According to LAK on r²SCAN geometries, an O atom (bonded to 2 In and 1 Ga; 2.97 Å from the defect) at interstitial H (charge -1; as H on metal; nearest metals Ga at 1.6 Å, Zn at 2.0 Å, Ga at 2.8 Å, In at 3.0 Å and Ga at 3.3 Å) in amorphous InGaZnO4 (remark: such values missed their lab check; a learned potential made the glass; usually not the lowest form at this charge; includes a lasting rearrangement of the glass) has a ¹⁷O quadrupolar coupling constant C_Q of 5.46 MHz.